Simulation summary

| Formula | Symmetry | Case | Functional | Remark | Result |
|---|---|---|---|---|---|
| calcium tungsten oxide (CaWO4) | #13 | (010) surface plane, film thickness 17.3 Å | HSE12+SOC | - | conduction band minimum below the vacuum level 2.7 eV |
| C3Se2Cl4 | P21/m | neutral C vacancy (next to 2 C), 36-atom cell | HSE06+D3(BJ) | doubtful | theoretical maximum bandgap in the neighbourhood of the Fermi energy 1.158 eV |
| intermetallic Pt2Pd3Cu(110) surface | #123 | film thickness 5.8 Å | HSEsol | doubtful: it includes the strain energy of another functional's geometry | surface energy γ 1.9 J/m^2 |
| yttrium scandium oxide (Y2Sc4O9) | #8 | - | DFT (LDA) | - | theoretical maximum bandgap in the neighbourhood of the Fermi energy 3.522 eV; theoretical E_LUMO − E_HOMO 3.522 eV |
| vanadium cobalt arsenide (VCoAs) | #62 | (001) surface plane, film thickness 6.8 Å | DFT-PBEsol | - | density of states within about 0.2 eV of the Fermi energy 0.948 states/eV per atom; spin polarization around the Fermi energy -8.62 %; maximum atom-resolved spin moment 1.229 μ_B |
| intermetallic MgAu6Ag | #187 | - | DFT-HSE06 | - | density of states within about 0.4 eV of the Fermi energy 0.250 states/eV per atom |
| intermetallic BaSc2Pt2 | #139 | titanium on the scandium site (Ti_Sc), 1 of 10 replaced | DFT-HSE06 | doubtful: the average over energy may be far from the value at the Fermi level itself, and can even change the other way | density of states within about 0.4 eV of the Fermi energy 0.694 states/eV per atom |
| intermetallic HfTi2Al2 | #127 | - | DFT-PBEsol | - | density of states within about 0.2 eV of the Fermi energy 1.019 states/eV per atom; Voigt–Reuss–Hill shear modulus 83.97 GPa; Hill-averaged Young's modulus 204.4 GPa; second-order elastic constant C11 231.8 GPa; second-order elastic constant C12 63.66 GPa; second-order elastic constant C13 77.95 GPa |
| intermetallic Mg3RhPd2Ga3 | #189 | tin on the magnesium site (Sn_Mg), 1 of 9 replaced | TM | - | density of states within about 0.4 eV of the Fermi energy 0.389 states/eV per atom |
| chromium indium chloride (Cr2InCl6) | #162 | (11-20) surface plane, film thickness 6.2 Å | DFT-r2SCAN | - | mean distance to the closest neighbouring atom 2.387 angstrom; vertical distance between the film's topmost and bottommost nuclei 5.596 angstrom; shortest interatomic contact 2.292 angstrom |
| YTl2InBr6 | R3 | Pb substituting for In, 1 in 4 | r²SCAN+rVV10 | - | cell spin magnetic moment 1 μ_B; maximum atom-resolved spin moment 0.341 μ_B |
| Ag4Hg2Sn2SeS3Te4 | #8 | - | DFT-PBEsol | - | E_f -0.1 eV atom⁻¹ |
| Ta2WGe3Si3 | C2 | neutral Si-on-Ge antisite (14-fold site), 27-atom cell, from the pure elements | DFT-HSE06 | doubtful: it includes the strain energy of another functional's geometry | formation energy -0.5 eV |
| HfNi2Si2 | I4/mmm | - | DFT-r2SCAN | - | lattice parameter a 3.722 angstrom; unit-cell parameter c 9.610 angstrom; mass density 8.783 g cm⁻³; mean distance to the closest neighbouring atom 2.370 angstrom; shortest interatomic contact 2.244 angstrom |
| AuN2Te | P-1 | - | r²SCAN+D3(BJ) | - | bulk modulus B 11 GPa |
| niobium vanadium nitride (NbVN2) | #187 | tin on the niobium site (Sn_Nb) (site 2 of 2), 1 of 12 replaced | PBEsol+DMFT | - | largest screened d-shell local moment in the paramagnetic phase 0.175 μ_B; largest instantaneous d-shell magnetic moment 1.705 μ_B |
| Sr2Cu4Ga3Sn | P-4m2 | - | BEEF-vdW | doubtful: it includes the strain energy of another functional's geometry | E_f -0.3 eV atom⁻¹ |
| yttrium scandium indium nitride (YSc4In3N8) | #10 | - | GW (G0W0 from r²SCAN) | - | theoretical maximum bandgap in the neighbourhood of the Fermi energy 2.057 eV; theoretical E_LUMO − E_HOMO 2.057 eV |
| barium nickel oxide (BaNiO3) | #186 | (11-20) surface plane, film thickness 5.6 Å | DFT-r2SCAN | doubtful | surface energy γ 1.0 J/m^2 |
| intermetallic Sc5Pt4Zn | #123 | - | DFT-r2SCAN | - | lattice parameter a 3.359 angstrom; unit-cell parameter c 15.79 angstrom; mass density 9.981 g cm⁻³; mean distance to the closest neighbouring atom 2.844 angstrom; shortest interatomic contact 2.835 angstrom |
| Nb4BSi(101) surface | #124 | film thickness 3.8 Å | DFT-PBEsol | - | work function Φ 3.9 eV |
| GaAl4N5 | Immm | (001) surface, 7.2 Å film | DFT-r2SCAN | - | ionization potential (IP) 4.7 eV |
| intermetallic TiV2 | #194 | - | PET-OMAD-S (machine-learned potential) | - | E_f 0.0 eV atom⁻¹ |
| intermetallic YTi2Co2 | #139 | - | DFT-HSE06 | - | density of states within about 0.2 eV of the Fermi energy 0.579 states/eV per atom |